[DFT (r2SCAN)] Y₂Hf₂O₅Se₂ (I4/mmm, No. 139): d_NN(Hf–O) = 1.94 Å, d_NN(Y–O) = 2.49 Å, d_NN(Y–Se) = 2.96 Å